Simulation summary

compound; space group; system; functional; result
h-BN; P63/mmc; N on B's site next to O on N's site, at the measured lattice, charge -1, Cs symmetry, atom: the defect's N, with 2 N as neighbours; DFT (r2SCAN); "single-atom spring constant k_max along the stiffest direction with all other atoms clamped 27.1 eV/Å²; on-site IFC (intermediate axis, other atoms fixed) 21.6 eV/Å²; self-force constant along the softest principal axis with the rest of the lattice frozen 8.88 eV/Å²"
cubic yttrium sesquioxide; Ia-3, no. 206; complex formed by F at the O position and Si at the Y position, charge -1, C1 symmetry, atom: the defect's Si, with 2 O as neighbours; DFT (r2SCAN); "single-atom spring constant k_max along the stiffest direction with all other atoms clamped 24.6 eV/Å²; on-site IFC (intermediate axis, other atoms fixed) 19.1 eV/Å²; self-force constant along the softest principal axis with the rest of the lattice frozen 4.32 eV/Å²"
2H-WSe2; P63/mmc; N on Se's site next to Re on W's site, 2H polytype, at the measured lattice, charge 0, Cs symmetry, atom: the defect's N, with 2 W and 1 Re as neighbours; DFT (r2SCAN); "single-atom spring constant k_max along the stiffest direction with all other atoms clamped 16.4 eV/Å²; on-site IFC (intermediate axis, other atoms fixed) 16.3 eV/Å²; self-force constant along the softest principal axis with the rest of the lattice frozen 15.3 eV/Å²"
hexagonal lanthanum sesquioxide; P-3m1, no. 164; complex formed by N at the O position and Si at the La position, charge 0, at a 4-fold site of O, C1 but nearly Cs symmetry, atom: the defect's Si, with 3 O, 1 N and 1 La as neighbours; DFT (r2SCAN); "single-atom spring constant k_max along the stiffest direction with all other atoms clamped 39.6 eV/Å²; on-site IFC (intermediate axis, other atoms fixed) 36.0 eV/Å²; self-force constant along the softest principal axis with the rest of the lattice frozen 29.3 eV/Å²"
wurtzite beryllium monoxide; -; complex formed by F at the O position and H in an interstitial position, charge -2, Cs symmetry, atom: the defect's H, with 3 Be as neighbours; DFT (r2SCAN); "single-atom spring constant k_max along the stiffest direction with all other atoms clamped 15.2 eV/Å²; on-site IFC (intermediate axis, other atoms fixed) 13.6 eV/Å²; self-force constant along the softest principal axis with the rest of the lattice frozen 9.80 eV/Å²; H − D isotopic difference in harmonic zero-point vibrational energy (ZPVE) 100 meV"